Simulation summary

r2SCAN+rVV10//rev-vdW-DF2 predicts that N2 adsorbed on Ru(0001) precovered with 5.9 CH3 per nm² (1.02 nm² cell) (remark: the same calculation in rev-vdW-DF2 missed its lab check on clean surfaces) has an adsorption energy (negative if bound) of -0.99 eV and a change in adsorption energy from the clean surface (positive if weaker) of -0.15 eV.

ωB97M-V//r2SCAN+rVV10 predicts that CO2 adsorbed on bare hexagonal La2O3(0001) (coverage 0.83 per nm², intact) (remark: a bond of the surface opens) has an adsorption energy (negative if bound) of -1.44 eV.

r2SCAN+rVV10 predicts that Si2H6 on an initially clean (110) surface of GaAs (molecular adsorption, coverage 0.74 nm⁻²) (remark: this method missed its lab check) has an adsorption energy (negative if bound) of -0.62 eV.

rev-vdW-DF2//r2SCAN+rVV10 predicts that SiHCl3 on fluorinated rutile SnO2(110) (4.7 terminal F and 4.7 bridging F per nm²) (molecular adsorption, coverage 0.78 nm⁻²) (remark: not checked against measurements; depends on the slab's thickness; at best metastable, as a reacted form is lower in r2SCAN+rVV10) has an adsorption energy (negative if bound) of -0.34 eV.

rev-vdW-DF2 predicts that TaBr5 adsorbed on Al-terminated Al3Ta(110) precovered with 3.6 CH3CH(CH2)CH3 per nm² (1.4 nm² cell) (remark: this method missed its lab check on clean surfaces) has an adsorption energy (negative if bound) of -0.45 eV.

r2SCAN+rVV10 predicts that EtOH adsorbed on GaN(0001), with H on three in four of the top Ga atoms (coverage 0.95 per nm², intact) (remark: not checked against measurements; the slab has an unscreened polarization field) has an adsorption energy (negative if bound) of -1.61 eV.

RPBE//rev-vdW-DF2 predicts that Al/Ru-terminated RuAl(110) with adsorbed AlClF2 (remark: the same calculation in rev-vdW-DF2 missed its lab check; some starts fell apart, so it may be short-lived) has an adsorption energy (negative if bound) of -1.17 eV and a formation energy (against Al(s), HCl(g), HF(g) and H2(g)) of -4.48 eV.

rev-vdW-DF2//r2SCAN+rVV10 predicts that W(CO)6 on C-type (bixbyite) Y2O3(111) after fluorination to 3.1 bridging F per square nanometre (molecular adsorption, coverage 0.52 nm⁻²) (remark: not checked against measurements) has an adsorption energy (negative if bound) of -0.87 eV.

rev-vdW-DF2 predicts that Ru/Si-terminated CsCl-type RuSi(110) precovered with 5.1 Cl per nm², with RuCl2(CO)3 adsorbed (periodic surface cell of 0.97 square nanometres) (remark: this method missed its lab check on clean surfaces; the surface itself rearranges; an adsorbed state may be short-lived) has an adsorption energy (negative if bound) of -2.06 eV and a change in adsorption energy from the clean surface (positive if weaker) of 1.09 eV.

RPBE//rev-vdW-DF2 predicts that CH3CCC(CH3)O on the Al/Rh-terminated (110) surface of RhAl at an initial O coverage of 5.9 atoms nm⁻² (periodic surface cell of 1.01 square nanometres) (remark: the same calculation in rev-vdW-DF2 missed its lab check on clean surfaces; the surface itself rearranges) has an adsorption energy (negative if bound) of -1.42 eV and a change in adsorption energy from the clean surface (positive if weaker) of 0.02 eV.

RPBE//rev-vdW-DF2 predicts that MoOI3 adsorbed on Si-terminated Mo5Si3(110) (remark: the same calculation in rev-vdW-DF2 missed its lab check) has an adsorption energy (negative if bound) of -2.10 eV and a formation energy (against Mo(s), HI(g), H2O(g) and H2(g)) of -3.06 eV.

RPBE//rev-vdW-DF2 predicts that the SiH3Cl adsorbate on the NiSi(111) slab with mixed Ni–Si termination and a pre-existing adlayer of 1.7 CH2CHCH2 units per nm² (periodic surface cell of 1.16 square nanometres) (remark: the same calculation in rev-vdW-DF2 missed its lab check on clean surfaces) has an adsorption energy (negative if bound) of 0.23 eV.